DFT results

According to r2SCAN meta-GGA, TaAgZnIn (No. 99) (at the lattice parameters of ZrAgZnIn) has a density of states within about 0.2 eV of the Fermi level of 0.324 states/eV per atom and a mean Fermi velocity of 5.380 10⁵ m/s.
At the HISS level, MoSi2-type AlAu2 (No. 139) shows a lowest optical phonon at the zone centre (negative if imaginary) of 90.54 cm⁻¹.
At the HSE06 hybrid DFT level, TaMoRu4Rh2 (No. 123) shows a calculated band gap of 0.00 eV.
According to r2SCAN+D3(BJ), SrGaAlSe4 (P4/nbm) has an electron effective mass of 0.33 electron masses.
At the DFT-LDA level, ordered In0.5Al0.5S (No. 12) (remark: doubtful: it includes the strain energy of another functional's geometry) shows a formation energy of -0.85 eV per atom.
According to DFT-LDA, ordered Cd0.125Zn0.875S0.75Se0.25 (No. 156) (remark: doubtful: it includes the strain energy of another functional's geometry) has a formation energy of -0.79 eV per atom.
According to MACE-MPA-0 (machine-learned potential), Mo2TiSi3 (No. 38) (uniaxial strain ∥ [010]: -0.75%) (remark: without LO-TO splitting) has a highest zone-center phonon of 365 cm⁻¹.
At the r2SCAN meta-GGA level, Cu2HgGeS2Te2 (Fmm2) (-1.6% biaxial strain in the (010) plane) shows a lattice constant a of 8.152 Å, a lattice constant b of 8.425 Å, a lattice constant c of 11.02 Å, a density of 6.313 g/cm³, a mean distance to the nearest neighbour of 2.406 Å and a shortest distance from Cu to its first shell of neighbours of 2.321 Å.